Crystal	Symmetry	System	Method	Remark	Result
gas-phase reaction WCl5(NH3) → WCl5 + NH3	-	-	a collision-limit estimate on CCSD(T)//PBE0-D3(BJ)	not checked against measurements; spin-orbit coupling is treated only roughly	log10 of an upper bound on the high-pressure rate constant in s⁻¹ at 200 °C 4.4; log10 of an upper bound on the high-pressure rate constant in s⁻¹ at 300 °C 6.6; log10 of an upper bound on the high-pressure rate constant in s⁻¹ at 400 °C 8.1
amorphous gallium zinc oxide with an atomic Ga:Zn ratio of 1:5	-	O atom (bonded to 1 Ga and 3 Zn; 2.97 Å from the defect) at an O vacancy (charge 0; the missing O was bonded to 4 Zn; nearest metals Zn at 1.5 Å, Zn at 1.7 Å, Zn at 2.0 Å, Zn at 2.1 Å and Zn at 2.8 Å)	r2SCAN	such values missed their lab check; a learned potential made the glass; the sign means little, as η is near 1	¹⁷O quadrupole coupling C_Q (eQV_zz/h) 3.02 MHz; asymmetry η_Q of the quadrupole coupling tensor 0.99
O vacancy with added S near the amorphous HfO2/amorphous InGa3Zn2O8 interface	-	in the amorphous InGa3Zn2O8, 0.7 Å away from interface 1	HISS	one site in one model; includes a wider rearrangement of the stack; not checked against measurements	energy required to remove the S atom to a free neutral atom at fixed defect charge +1 3.42 eV; energy required to remove the S atom to a free neutral atom at fixed defect charge 0 4.38 eV; binding energy with respect to atomic S (positive = exothermic binding) at E_F = E_C of amorphous InGa3Zn2O8 4.38 eV
D022 NbPd3	I4/mmm	-	RPBE	not checked against measurements	e-ph coupling constant 0.253; λ_tr (∥ a) 0.249; λ_tr along the c axis 0.239; logarithmic average phonon frequency ω_log 15.8 meV